Computed values

| formula | system | method | remark | result |
|---|---|---|---|---|
| the reactant complex of the gas-phase ligand exchange SiH2(CH3)2 + BH3 → SiH3CH3 + BH2CH3 | singlet | ωB97X-D3(BJ) | - | entropy at 298 K and 1 bar relative to the separated reactants -135.6 J/(mol K); Si-B distance (additional bond between the two reactants) 2.20 Å; Si-B Mayer bond order (additional bond between the two reactants) 0.33; H-B distance (additional bond between the two reactants) 1.29 Å; H-B Mayer bond order (additional bond between the two reactants) 0.44; total Hirshfeld charge on the first reactant's atoms 0.23 e |
| Mo3Si(110) surface reaction MoCl3* → MoCl2* + Cl* (Si-terminated slab, 17.7 at./nm² of preadsorbed Si) | 1.35 nm² cell | harmonic transition-state theory on RPBE//rev-vdW-DF2 | the surface itself rearranges; an adsorbed state may be short-lived; the search may have missed a lower arrangement of the layer | log10 of the forward rate constant in s⁻¹ (200 °C) 12.0; log10 of the forward rate constant in s⁻¹ (300 °C) 12.1; log10 of the forward rate constant in s⁻¹ (400 °C) 12.1; log10 of the backward rate constant in s⁻¹ (300 °C, per site at unit coverages) 5.6 |